Compound	Symmetry	Case	Method	Result	observed
KLaO6Tc2	Cmmm	-	DFT-HSE06	net magnetic moment μ 0.00 μ_B/atom	-
B8Co2LiMo	Amm2	-	DFT-r2SCAN	formation energy -0.18 eV/atom	-
magnesium dititanate	C2/m	without spin polarization	r2SCAN+U	volumetric mass density 3.83 g/cm3	MgTi2O5 (Cmcm): density 3.58 g/cm³
AlNO4	P2/c	-	r2SCAN+rVV10	volumetric mass density 2.77 g/cm3; ΔE vs. competing phases 47 meV per atom; cohesive energy per atom 4.80 eV/atom	-
Fe2O5Zr	Cmcm	-	r2SCAN+U	net magnetic moment μ 0.00 μ_B/atom	-
Cu3O5W	Pma2	-	r2SCAN+U	formation energy -1.28 eV/atom	-
CdHgMn2	P4/mmm	-	DFT-r2SCAN	net magnetic moment μ 0.00 μ_B/atom	-
As3Fe2Ta	Pmc2_1	-	r2SCAN+rVV10	volume 15.1 Å³ per atom	-